With DFT-r2SCAN, we obtain for ZrTi6Sn2Si2 [R3m] an electronic density of states near the Fermi level (within about 0.4 eV) of 0.936 states/eV per atom and a ΔH_mix relative to ZrTi6Sn4 (R-3m) and ZrTi6Si4 (R-3m) of 48.94 meV atom⁻¹.

With DFT (LDA), we obtain for a C dopant on a N site (site 2 of 4) in tetragonal AlGa6N7 [No. 119] (14.3% C) (remark: doubtful) a total magnetic moment per cell of 0.429 μ_B and a largest atomic spin magnetic moment of 0.228 μ_B.

Calculations on Pt2PdGe4 [R-3m] with DFT-PBEsol yield a wavenumber of the lowest-lying optical phonon at the Brillouin zone centre (negative if imaginary) of 34.04 cm⁻¹.

Calculations on a neutral Ba vacancy defect in rhombohedral IrBa [No. 166] (28-atom cell, Ba-rich) with DFT-PBEsol (remark: doubtful) yield a formation energy E_f of 2.78 eV.

With HISS, we obtain for monoclinic Ga5InTe4S2 [No. 8] a calculated minimum direct band gap of 1.846 eV and a hole effective mass mh* harmonically averaged over directions of 0.501 m0.

Calculations on tetragonal Zn4NiMg5 (110) [No. 123] (6.7 Å film) with DFT-PBEsol (remark: doubtful) yield an electronic density of states near the Fermi level (within about 0.2 eV) of 0.453 states/eV per atom.

With DFT (LDA), we obtain for monoclinic Cu6PtNiCo2 [No. 6] an electronic density of states near the Fermi level (within about 0.4 eV) of 0.799 states/eV per atom, a spin polarization near the Fermi level of -39.93 % and a largest atomic spin magnetic moment of 1.500 μ_B.

With HSEsol+SOC, we obtain for a S dopant on an O site in anti-K2NiF4-type Bi2Ca4O (1 in 5) a calculated widest DOS gap near the Fermi level EF of 0.900 eV and a calculated HOMO-LUMO energy gap ΔEHL of 0.900 eV.

Calculations on rhombohedral InTeS2 (10-10) [No. 166] (4.4 Å film) with optB86b-vdW (remark: doubtful: it includes the strain energy of another functional's geometry) yield a γ_surf of 0.54 J/m^2.

With optB88-vdW, we obtain for trigonal Sn2In6Mg (11-20) [No. 164] (7.8 Å film) (remark: doubtful: it includes the strain energy of another functional's geometry) a γ_surf of 0.38 J/m^2.

With DFT-PBEsol, we obtain for rhombohedral Ca3SrBa4Te8 [No. 166] an enthalpy of formation of -1.71 eV atom⁻¹.

Calculations on orthorhombic Ta7YSe4 [No. 38] (middle pair) with r2SCAN+D3(BJ) yield a minimum distance between the two yttrium atoms of 3.389 Å.

With DFT-PBEsol, we obtain for tetragonal Rb4CsBr5 [No. 139] a polycrystalline shear modulus in the Voigt-Reuss-Hill approximation of 6.56 GPa, an E_Hill of 16.93 GPa, an elastic constant C11 of 21.85 GPa, an elastic constant C12 of 14.50 GPa and an elastic constant C13 of 4.09 GPa.

With optPBE-vdW, we obtain for hexagonal InPt2Ba [No. 194] a calculated VBM–CBM gap of 0.00 eV.

Calculations on a freestanding sheet of monoclinic TaHf2S3Te3 [No. 8] (1 layer) with r2SCAN+D3(BJ) (remark: doubtful) yield a vacuum work function of 4.70 eV.

With mBEEF, we obtain for a Hg dopant on an Au site in tetragonal In2CuAuTe4 [No. 121] (1 in 5) (remark: doubtful: it includes the strain energy of another functional's geometry) a substitutional energy of 0.29 eV.

Calculations on monoclinic Zn2Ca3Ge4 (010) [No. 12] (8.4 Å film) with r2SCAN+D3(BJ) yield a γ_surf of 1.05 J/m^2.

Calculations on P substituting for C in γ-MoC [P-6m2] (1 in 18) with DFT (LDA) (remark: doubtful: it includes the strain energy of another functional's geometry) yield a substitutional energy of 0.42 eV.

Calculations on the (010) surface of CoMnS3 [P21/m] (8.2 Å film) with DFT (LDA) (remark: doubtful) yield a net spin moment of 0.16 μB/atom.

Calculations on the (100) surface of YCoSn [Pnma] (14.4 Å film) with r2SCAN+rVV10 yield a γ_surf of 1.68 J/m^2.

With DFT-r2SCAN, we obtain for the (110) surface of Ir3Zn7 [C2/m] (14.7 Å film) an average nearest-neighbor distance of 2.552 Å, a film thickness measured between the outermost atomic centers of 13.96 Å and a minimum atomic pair distance r_min of 2.417 Å.

With DFT-r2SCAN, we obtain for a neutral Na vacancy defect in cubic TlNaCs2F6 [No. 225] (40-atom cell) a total magnetic moment per cell of 1 μ_B and a largest atomic spin magnetic moment of 0.101 μ_B.

With DFT-PBEsol, we obtain for a neutral Al vacancy defect (site 2 of 6) in monoclinic Al12Nb3Ta [No. 10] (32-atom cell, from the pure elements) a formation energy E_f of 2.82 eV.

Calculations on cubic AmP (001) [No. 225] (11.3 Å film) with PBEsol+SOC yield a vacuum work function of 3.65 eV.